r2SCAN gives zinc-blende ZnS an a of 5.387 Å, a mass per unit volume of 4.140 g cm⁻³, a mean nearest-neighbor separation of 2.333 Å, a minimum first-shell distance around Zn of 2.333 Å and a distance from zinc to the furthest atom in its first coordination sphere of 2.333 Å. Experimentally, it has a = 5.41 Å (cubic, 300 K) and a density of 4.087 g/cm³ (cubic, 298 K).
MEAM (force field) predicts that MnFe2Co2Ni7 (P-4m2, no. 115) has an incompressibility of 188 GPa.